DFT results

Hf2ZrTiO8 (I-4) by DFT (PBE) (remark: doubtful: it includes the strain energy of another functional's geometry) -> energy relative to the composition-weighted average of HfZrO₄ and HfTiO₄ in their I41/a forms 1.305 meV atom⁻¹